DFT results

formula; space group; experiment; method; result
Y2TaS5; P-1, triclinic; -; r2SCAN+rVV10; "density 4.96 g/cm³; energy above competing phases 56 meV/atom; cohesive energy 5.97 eV/atom"
Mn2Au3Sb3; P1, triclinic; -; r2SCAN+rVV10; "density 10.06 g/cm³; energy above competing phases 40 meV/atom; cohesive energy 3.50 eV/atom; states at Fermi level 0.31 per eV per atom"
NiScAlS4; Pnma, orthorhombic; -; r2SCAN+rVV10; "density 3.22 g/cm³; energy above competing phases 17 meV/atom; cohesive energy 4.97 eV/atom"
Sc2RhIr4AlB2; P4/mbm; -; DFT (r2SCAN); "density 12.73 g/cm³; energy above competing phases -4 meV/atom; cohesive energy 6.81 eV/atom; states at Fermi level 0.15 per eV per atom"
Cr2CN; P6_3/mmc, hexagonal; -; DFT (r2SCAN); "density 6.10 g/cm³; cohesive energy 5.11 eV/atom; states at Fermi level 0.593 per eV per atom"
SiSe; R3m, rhombohedral; -; optB86b-vdW; "density 4.23 g/cm³; energy above competing phases 314 meV/atom"
Co2Al2S5; P2/c, monoclinic; -; r2SCAN+rVV10; "density 3.32 g/cm³; energy above competing phases 123 meV/atom; cohesive energy 4.46 eV/atom; states at Fermi level 0.06 per eV per atom"
ZrWS5; Pc, monoclinic; -; r2SCAN+rVV10; "density 5.12 g/cm³; energy above competing phases 55 meV/atom; cohesive energy 5.41 eV/atom"
CoZnB; Cmcm, orthorhombic; -; DFT (r2SCAN); "density 7.53 g/cm³; energy above competing phases 42 meV/atom; cohesive energy 4.28 eV/atom; states at Fermi level 0.30 per eV per atom"
Mg2Sc2Te5; P-3m1, trigonal; -; r2SCAN+rVV10; "density 4.39 g/cm³; cohesive energy 3.77 eV/atom"
Sc3Se5; P-1, triclinic; -; r2SCAN+rVV10; "density 4.58 g/cm³; energy above competing phases 43 meV/atom; cohesive energy 5.08 eV/atom"
Tl4TiO4; P21/m; -; DFT (r2SCAN); "density 7.68 g/cm³; energy above competing phases 16 meV/atom; cohesive energy 4.30 eV/atom"
Na2O; Fm-3m, cubic; density 2.39 g/cm³ (298 K); SCAN; density 2.50 g/cm³
Ge2MoO7; P21; -; r2SCAN+rVV10; "density 5.64 g/cm³; energy above competing phases 39 meV/atom; cohesive energy 5.35 eV/atom"
Mo7Si3; P-1, triclinic; -; DFT (r2SCAN); "density 8.65 g/cm³; energy above competing phases 90 meV/atom; cohesive energy 5.61 eV/atom; states at Fermi level 0.48 per eV per atom"
ordered In0.5GaAl0.5O3; Pbca, orthorhombic; -; DFT (r2SCAN); "density 5.51 g/cm³; energy above competing phases 59 meV/atom; cohesive energy 5.15 eV/atom"